Simulation summary

compound	system	theory	remark	result
OH⁻-induced cleavage in water of the Ge–Si bond in a Ge(OSiH<sub>3</sub>)(SiH<sub>3</sub>)<sub>2</sub>-SiH<sub>3</sub> cluster representing SiGe below its native oxide layer	microsolvated by 3 extra waters, 1 mol/L etchant, associative route	r²SCAN-D4/SMD//B3LYP-D4	this method missed its lab check; no saddle was found, so a constrained structure stands in for it	ΔG‡(TS2) with respect to the separated reactants for Ge–Si bond scission at 25 °C 107.6 kJ mol⁻¹
aqueous cleavage of the Si-O bond of Si-OH at a corner of the cube Si8O12, whose other corners bear H (a cluster model of SiO2) by HF with H3O⁺	with 3 extra water molecules treated explicitly, 1 mol L⁻¹ preassembled etchant, via an associative pathway	ωB97M-V/SMD//B3LYP-D4	this method missed its lab check; in ωB97M-V/SMD it lies below a neighboring minimum, so is no barrier from that side	G(TS2) − G(separated reactants) for H transfer at 25 °C 27.7 kJ mol⁻¹
breaking of the Mo-O bond in a cluster model of MoO<sub>3</sub>, MoO<sub>2</sub>(OH)-OMoO<sub>2</sub>OH, on reaction with H<sub>2</sub>PO<sub>4</sub>⁻ in the aqueous phase	pathway with the entering group first bound to the metal, at 1 M etchant with 3 more explicit waters	LC-ωPBE-D3(BJ)/SMD//B3LYP-D4	this method missed its lab check; the vibrations don't confirm a saddle; includes the metal's uptake of water; the metal may hold too few waters; forms with a further bridge, which can be much lower, were left out	ΔG‡(TS2) with respect to the separated reactants for Mo–O bond scission at 25 °C -13.0 kJ mol⁻¹
wet-etch step in which aqueous F⁻ with NH<sub>4</sub>⁺ cleaves the Si-Si bond of SiH<sub>2</sub>(SiH<sub>3</sub>)-SiH<sub>3</sub> (cluster model of Si)	with 3 extra water molecules treated explicitly, 1 mol L⁻¹ preassembled etchant, via an associative pathway	PBE0-D3(BJ)/SMD//B3LYP-D4	this method missed its lab check; no saddle was found, so a constrained structure stands in for it; in ωB97M-V/SMD it lies below a neighboring minimum, so is no barrier from that side	Gibbs free energy ΔG at 25 °C of the second transition state, in which the Si–Si bond breaks, referenced to infinitely separated reactants 104.9 kJ mol⁻¹
aqueous cleavage of the Si-O bond of SiF3-OSO2OH (a cluster model of SiO2 in sulfuric acid) by acid hydrolysis with H3O⁺	microsolvated by 3 extra waters, 1 mol/L etchant, associative route	LC-ωPBE-D3(BJ)/SMD//B3LYP-D4	this method missed its lab check; no saddle was found, so a constrained structure stands in for it; probably too high, as the hydronium must stay beside the bond	ΔG of TS2 vs. separated reactants (Si–O formation, 25 °C) 14.8 kJ mol⁻¹
B–O bond cleavage in B(OH)<sub>2</sub>-OSi(OH)<sub>3</sub> (a borosilicate glass cluster model) by H<sub>3</sub>PO<sub>4</sub> in aqueous solution	microsolvated by 2 extra waters, 1 mol/L etchant, associative route	LC-ωPBE-D3(BJ)/SMD//B3LYP-D4	this method missed its lab check; in ωB97M-V/SMD it lies below a neighboring minimum, so is no barrier from that side	G(TS2) − G(separated reactants) for H transfer at 25 °C 39.1 kJ mol⁻¹
HF attack on Si(OH)<sub>3</sub>-OH in water with cleavage of the Si-O bond	microsolvated by 2 extra waters, 1 mol/L etchant, associative route	DLPNO-CCSD(T)/CBS//B3LYP-D4 plus ωB97M-V/SMD solvation	this method missed its lab check; in ωB97M-V/SMD it lies below a neighboring minimum, so is no barrier from that side	free energy at 25 °C of the second activated complex (2 hydrogen transfers) relative to the sum of the individual reactant free energies 60.6 kJ mol⁻¹
neutral aqueous hydrolysis of SiH(GeH<sub>3</sub>)(OH)–GeH<sub>3</sub> (a cluster mimicking SiGe) at the Si–Ge bond	+3 explicit H2O, pure H2O, direct, no adduct	LC-ωPBE-D3(BJ)/SMD//B3LYP-D4	this method missed its lab check; in ωB97M-V/SMD it lies below a neighboring minimum, so is no barrier from that side	G(TS2) − G(separated reactants) for H transfer at 25 °C 71.9 kJ mol⁻¹